First-principles data

LiBeGeO₃ (space group P-1) / DFT-HSE06 / magnetic moment per atom 0.00 μB/atom
La₂InSn₂ (space group Immm) / DFT-r2SCAN / density ρ 6.85 g/cm3 / cohesive energy of the solid 4.13 eV per atom
MnVO₃(AsO₄) (space group P1) / DFT-r2SCAN / magnetic moment per atom 0.00 μB/atom
Sr₂CaTeO₆ (space group I4/m) / DFT-r2SCAN / density ρ 5.24 g/cm3 / cohesive energy of the solid 5.10 eV per atom
Al₂CrV₂O₁₁ (space group P1) / DFT-r2SCAN / magnetic moment per atom 0.00 μB/atom
Cs2EuAlO4 (space group I-4) / DFT-r2SCAN (remark: the magnetic order is undecided) / maximum on-site magnetic moment 5.87 Bohr magnetons / magnetic polarization J 0.42 T / min(E_non-FM) − EFM 1 meV per magnetic atom
CrTaO4 (space group I41md) / r2SCAN+U / density ρ 7.54 g/cm3 / signed distance to the hull of all other phases (positive above) -21 meV per atom
Li₂NiAl₂O₅ (space group Cm) / DFT-r2SCAN / bulk modulus 176 GPa